Computed values

| compound | space group | system | method | result |
|---|---|---|---|---|
| S2 Te1 Tm2 | Immm | P_S defect | the study of a defect (r²SCAN+rVV10, against HSE06's band edges, with one trapped carrier's self-interaction removed) | energy of formation of the defect with the Fermi energy at the gap centre, in the growth limit that favours it 1.19 eV |
| praseodymium oxytelluride | I4/mmm | Ca_Pr defect | the study of a defect (r²SCAN, against HSE06's band edges) | energy of formation of the defect with the Fermi energy at the gap centre, in the growth limit that favours it -0.23 eV |
| cesium copper zirconium telluride (Cs₂Cu₂ZrTe₄) | C222 | Hᵢ defect | the study of a defect (r²SCAN, against HSE06's band edges) | energy of formation of the defect with the Fermi energy at the gap centre, in the growth limit that favours it 1.79 eV; ΔE_form(H_i, q = +1, EF = E_VBM) for a H₂ gas reservoir 1.05 eV |
| cesium tetraiodozincate | P2₁/m | Te_I defect | the study of a defect (r²SCAN+rVV10, against HSE06's band edges) | energy of formation of the defect with the Fermi energy at the gap centre, in the growth limit that favours it 1.35 eV |
| hafnium oxysulfate | C2/c | Hᵢ defect | the study of a defect (r²SCAN, against HSE06's band edges) | energy of formation of the defect with the Fermi energy at the gap centre, in the growth limit that favours it -0.09 eV |
| cadmium beryllium telluride (Cd₂BeTe₃) | Imm2 | Hᵢ defect | the study of a defect (r²SCAN, against HSE06's band edges) | energy of formation of the defect with the Fermi energy at the gap centre, in the growth limit that favours it 1.82 eV |
| Ge3 Na1 P3 | Pmc2₁ | Hᵢ defect | the study of a defect (r²SCAN, against HSE06's band edges) | energy of formation of the defect with the Fermi energy at the gap centre, in the growth limit that favours it 1.33 eV |
| Na2HgCl4 | Pbam | S on Cl's site | the study of a defect (r²SCAN+rVV10, against HSE06's band edges) | energy of formation of the defect with the Fermi energy at the gap centre, in the growth limit that favours it 1.47 eV |
| sodium tin sulfide (Na₂SnS₂) | Pnma | Hᵢ defect | the study of a defect (r²SCAN+rVV10, against HSE06's band edges) | energy of formation of the defect with the Fermi energy at the gap centre, in the growth limit that favours it 1.35 eV |
| ZrIrSb | F-43m | interstitial H | the study of a defect (r²SCAN+rVV10, against HSE06's band edges) | energy of formation of the defect with the Fermi energy at the gap centre, in the growth limit that favours it 1.76 eV; defect formation energy of interstitial hydrogen in the +1 charge state for EF at the top of the valence band 0.72 eV |
| Zr2ON2 | Iba2 | Sc on Zr's site | the study of a defect (r²SCAN, against HSE06's band edges, with one trapped carrier's self-interaction removed) | energy of formation of the defect with the Fermi energy at the gap centre, in the growth limit that favours it 1.18 eV |
| Sr3SnS | Pnma | interstitial H | the study of a defect (r²SCAN, against HSE06's band edges, with one trapped carrier's self-interaction removed) | energy of formation of the defect with the Fermi energy at the gap centre, in the growth limit that favours it 0.49 eV |
| copper zinc bromide (CuZnBr₃) | C222 | Se_Br defect | the study of a defect (r²SCAN+rVV10, against HSE06's band edges) | energy of formation of the defect with the Fermi energy at the gap centre, in the growth limit that favours it 0.57 eV; peak position of the acceptor luminescence band 1.23 eV; classical energy barrier to non-radiative capture at the defect 1.34 eV |
| ordered Al₂Te₁.₅S₁.₅ | Cm | P_S defect | the study of a defect (r²SCAN+rVV10, against HSE06's band edges, with one trapped carrier's self-interaction removed) | energy of formation of the defect with the Fermi energy at the gap centre, in the growth limit that favours it 0.57 eV |
| PbLu2Se4 | Pnma | interstitial H | the study of a defect (r²SCAN+rVV10, against HSE06's band edges) | energy of formation of the defect with the Fermi energy at the gap centre, in the growth limit that favours it 1.54 eV |
| CsBa3(N3)Te3 | P2/m | interstitial H | the study of a defect (r²SCAN, against HSE06's band edges) | energy of formation of the defect with the Fermi energy at the gap centre, in the growth limit that favours it 1.73 eV; defect formation energy of interstitial hydrogen in the +1 charge state for EF at the top of the valence band 0.67 eV |